Sr2Ca4SeTe5 (space group C2/m) was studied in hybrid DFT (HSE06), where its Sr₆SeTe₅–Ca₆SeTe₅ mixing energy (C2/m endmembers as reference) equals 8.864 meV/atom.